First-principles data

| Compound | Space group | System | Functional | Remark | Result |
|---|---|---|---|---|---|
| HfSn4Se10 | C2/m, monoclinic | selenium-site antimony (site 4 of 5), substituted fraction x = 1/20 | HSE06+D3(BJ) | - | substitution energy E_sub 1.85 eV |
| Hf3Ta4C7 | P-1, triclinic | hafnium-site tungsten (site 2 of 2), substituted fraction x = 1/6 | PBEsol | - | substitution energy E_sub 2.48 eV |
| Ba2Y2O5 | C2/m | (010) surface, 8.5 Å film | PBEsol | - | γ_surf 0.77 J/m2 |
| NaCl-type lanthanum monosulfide | - | neutral sulfur vacancy, simulation box of 32 atoms | r2SCAN+SOC | - | near-Fermi-level density of states (DOS, window half-width ≈ 0.4 eV) 0.579 states/eV per atom |
| BaRh2GaAs | I4mm | (100) surface, 8.4 Å film | HSE06 | - | near-Fermi-level density of states (DOS, window half-width ≈ 0.2 eV) 0.392 states/eV per atom |
| BaCaGeS4 | P21/m, monoclinic | neutral germanium-on-calcium antisite, 56-atom cell, μ_i = μ_i(pure element) | r²SCAN | - | E_form 4.77 eV |
| Nb2Pd9Sb | P4/mmm | neutral C interstitial, 24-atom cell | HSE06 | - | near-Fermi-level density of states (DOS, window half-width ≈ 0.4 eV) 0.425 states/eV per atom |
| In2Se5 | C2/m, monoclinic | - | r2SCAN+D4 | doubtful: it includes the strain energy of another functional's geometry | ΔE_f -0.43 eV per atom |